Compound; Case; Method; Remark; VBM depth below vacuum [eV]
S1 Te1 Ti1; 2D slab, ε_biax = +2% in plane; r²SCAN; doubtful; 5.06
molybdenum(IV) telluride (MoTe2); 2D slab; PBE; -; 4.89